GLLB-SC gives WMoSeTe<sub>3</sub> [#156] (-2.25% biaxial strain in the (0001) plane, other dimensions held) a calculated smallest direct gap of 1.179 eV.
GLLB-SC gives InGa<sub>5</sub>N<sub>6</sub> [#8] (+3% uniaxial strain along [001], other dimensions held) a hole mass (harmonic mean over directions) of 0.481 m_e.